Calculated properties

Crystal  System  Functional  Remark  Polarization switching barrier [meV per formula unit]
Ce-substituted Pca2₁ ZrO<sub>2</sub>, 6.25% of cation sites  (111) film at -3% biaxial strain, one quasi-random Zr30Ce2O64 cell, lowest unconstrained path found for polarization reversal in 32 formula units  HSE06 on r²SCAN+rVV10 geometries  not checked against measurements; the path passes a structure below both polar states  2.1